Task: estimate the DFT (r2SCAN) result for TaN (space group P-62m) (at 6 GPa).
Answer: density of states N(E) averaged over approximately E_F ± 0.2 eV 0.083 states/eV per atom